Calculated properties

| Compound | Symmetry | Case | Method | Remark | Result |
|---|---|---|---|---|---|
| diamond-cubic Ge | Fd-3m | interstitial C, in the lowest form on its migration path | HSE06 | the same calculation in r2SCAN missed its lab check | lowest eigenvalue of the elastic dipole tensor in charge state 0 (positive for lattice expansion) -4.0 eV; P<sub>2</sub> (q = 0), elastic dipole tensor eigenvalue with P<sub>1</sub> ≤ P<sub>2</sub> ≤ P<sub>3</sub> (positive for expansion) 6.6 eV; highest principal component of the elastic dipole tensor, P<sub>max</sub> (charge state 0, positive for expansion of the host) 14.3 eV |
| wurtzite AlN | P6<sub>3</sub>mc | Mo replacing Al (Mo<sub>Al</sub>), ground-state structure at each charge state q | r2SCAN | the spin is unsure; not checked against measurements | lowest eigenvalue of the elastic dipole tensor in charge state 0 (positive for lattice expansion) 2.5 eV; P<sub>2</sub> (q = 0), elastic dipole tensor eigenvalue with P<sub>1</sub> ≤ P<sub>2</sub> ≤ P<sub>3</sub> (positive for expansion) 9.3 eV; highest principal component of the elastic dipole tensor, P<sub>max</sub> (charge state 0, positive for expansion of the host) 11.3 eV |
| theta-TaN | - | B replacing N (B<sub>N</sub>) | r2SCAN | not checked against measurements | lowest principal value of the force dipole tensor (positive when it dilates the crystal) 5.6 eV; second-largest principal component of the elastic dipole tensor (positive if the defect expands the lattice) 9.5 eV; maximum eigenvalue of the elastic dipole tensor P<sub>ij</sub> (positive = expansive) 9.5 eV |
| m-HfO<sub>2</sub> | - | Zr replacing Hf next to the Hf vacancy (Zr<sub>Hf</sub>–V<sub>Hf</sub>), minimum-energy geometry along the jump path | HSE06 | a rival form or path lies close; not checked against measurements | P<sub>min</sub> (q = -4, E<sub>F</sub> at VBM), lowest principal value of the elastic dipole tensor P<sub>ij</sub> (P > 0 for expansion) 3.7 eV; intermediate principal value of the elastic dipole tensor (positive = expansive) for charge state -4, Fermi level at the VBM 10.0 eV; most positive principal value of the elastic dipole tensor for charge state -4, Fermi level pinned at the VBM (positive for an expansive defect) 23.7 eV |
| beta-Ga<sub>2</sub>O<sub>3</sub> | C2/m | Al replacing Ga next to the Ga vacancy (Al<sub>Ga</sub>–V<sub>Ga</sub>), minimum-energy geometry along the jump path | HSE06 | depends on the cell's size; a rival form or path lies close; not checked against measurements | P<sub>min</sub> (q = -3, E<sub>F</sub> at VBM), lowest principal value of the elastic dipole tensor P<sub>ij</sub> (P > 0 for expansion) -10.5 eV; intermediate principal value of the elastic dipole tensor (positive = expansive) for charge state -3, Fermi level at the VBM 6.3 eV; most positive principal value of the elastic dipole tensor for charge state -3, Fermi level pinned at the VBM (positive for an expansive defect) 6.6 eV |
| alpha-quartz SiO2 | P3221 | interstitial H next to interstitial O, in its lowest form at each charge | HSE06 | not checked against measurements | P<sub>min</sub> (q = -1, E<sub>F</sub> at VBM), lowest principal value of the elastic dipole tensor P<sub>ij</sub> (P > 0 for expansion) -0.1 eV; intermediate principal value of the elastic dipole tensor (positive = expansive) for charge state -1, Fermi level at the VBM 5.7 eV; most positive principal value of the elastic dipole tensor for charge state -1, Fermi level pinned at the VBM (positive for an expansive defect) 6.9 eV |
| 4H-SiC | P63mc | O on C's site next to P on C's site, in its lowest form at each charge | r2SCAN | not checked against measurements | P<sub>min</sub> (q = +1, E<sub>F</sub> at VBM), lowest principal value of the elastic dipole tensor P<sub>ij</sub> (P > 0 for expansion) 6.4 eV; intermediate principal value of the elastic dipole tensor (positive = expansive) for charge state +1, Fermi level at the VBM 16.8 eV; most positive principal value of the elastic dipole tensor for charge state +1, Fermi level pinned at the VBM (positive for an expansive defect) 33.8 eV |
| α-GaN | - | Li replacing Ga (Li<sub>Ga</sub>), ground-state structure at each charge state q | DD-r2SCAN | not checked against measurements | P<sub>min</sub> (q = -1, E<sub>F</sub> at VBM), lowest principal value of the elastic dipole tensor P<sub>ij</sub> (P > 0 for expansion) 2.5 eV; intermediate principal value of the elastic dipole tensor (positive = expansive) for charge state -1, Fermi level at the VBM 3.7 eV; most positive principal value of the elastic dipole tensor for charge state -1, Fermi level pinned at the VBM (positive for an expansive defect) 3.7 eV |
| alpha-Al<sub>2</sub>O<sub>3</sub> | R-3c | Ga replacing Al (Ga<sub>Al</sub>), ground-state structure at each charge state q | HSEsol | the supercell may bias an open shell's anisotropy; not checked against measurements | P<sub>min</sub> (q = +1, E<sub>F</sub> at VBM), lowest principal value of the elastic dipole tensor P<sub>ij</sub> (P > 0 for expansion) 4.6 eV; intermediate principal value of the elastic dipole tensor (positive = expansive) for charge state +1, Fermi level at the VBM 5.3 eV; most positive principal value of the elastic dipole tensor for charge state +1, Fermi level pinned at the VBM (positive for an expansive defect) 10.9 eV |
| monoclinic ZrO<sub>2</sub> | - | Ge replacing Zr next to the O vacancy (Ge<sub>Zr</sub>–V<sub>O</sub>), ground-state structure at each charge state q | r2SCAN | the supercell may bias an open shell's anisotropy; not checked against measurements | P<sub>min</sub> (q = -1, E<sub>F</sub> at VBM), lowest principal value of the elastic dipole tensor P<sub>ij</sub> (P > 0 for expansion) 0.9 eV; intermediate principal value of the elastic dipole tensor (positive = expansive) for charge state -1, Fermi level at the VBM 3.6 eV; most positive principal value of the elastic dipole tensor for charge state -1, Fermi level pinned at the VBM (positive for an expansive defect) 8.3 eV |
| Si-I | - | substitutional As impurity next to a substitutional Zn impurity (As<sub>Si</sub>–Zn<sub>Si</sub>), ground-state structure at each charge state q | r2SCAN | - | P<sub>min</sub> (q = -1, E<sub>F</sub> at VBM), lowest principal value of the elastic dipole tensor P<sub>ij</sub> (P > 0 for expansion) 1.7 eV; intermediate principal value of the elastic dipole tensor (positive = expansive) for charge state -1, Fermi level at the VBM 2.0 eV; most positive principal value of the elastic dipole tensor for charge state -1, Fermi level pinned at the VBM (positive for an expansive defect) 2.0 eV |
| InGaZnO4 | P2/m | N on O's site next to N on O's site, with its cations ordered, in its lowest form at each charge | DD-r2SCAN | the pair may not be bound; not checked against measurements | P<sub>min</sub> (q = -2, E<sub>F</sub> at VBM), lowest principal value of the elastic dipole tensor P<sub>ij</sub> (P > 0 for expansion) -1.5 eV; intermediate principal value of the elastic dipole tensor (positive = expansive) for charge state -2, Fermi level at the VBM 6.8 eV; most positive principal value of the elastic dipole tensor for charge state -2, Fermi level pinned at the VBM (positive for an expansive defect) 7.4 eV |